Simulation summary

## tetragonal AlCu intermetallic (P4/mmm, #123)
EAM (force field) results
remark: doubtful: the cell and its end members may not have kept one structure
ΔH_mix from the Fm-3m end members Cu and Al: -255.4 meV atom⁻¹